Ba2IrO4 [I4/mmm], Si substituting for O (next to 1 Ir), 1 in 20 | GAM | electronic DOS in a window of about ±0.4 eV centered on the Fermi energy: 0.541 states/eV per atom
W2S2TeSe [Imm2, no. 44] | rev-vdW-DF2 | E_mix (ref. WSSe and WSTe, both P-6m2): -1.716 meV/atom
Ta3Ni [Pm-3n, no. 223], neutral Ni vacancy (VNi), 32-atom cell, Ni-rich | SevenNet-l3i5 (machine-learned potential) | E_f: 3.25 eV
MgMnAu2 [Fm-3m, no. 225], (110) slab, 4.5 Å film | r²SCAN+rVV10 | total magnetic moment per atom: 1.13 Bohr magnetons per atom
Pb2O3 (lead sesquioxide), (001)-oriented film, about 9 Å thick | HISS | electron affinity χ: 4.11 eV
MnCoPtGa [F-43m], (110) surface, 8.4 Å film | DFT (LDA) | work function Φ: 4.88 eV
Ba2ThS6 [P4_2/nmc, no. 137], (100) slab, 10.9 Å film | r²SCAN+SOC (remark: doubtful: it includes the strain energy of another functional's geometry) | γ_surf: 0.50 J m-2
TiFe2Si [Fm-3m, no. 225] | SevenNet-l3i5 (machine-learned potential) | average volume per atom: 11.5 Å^3/atom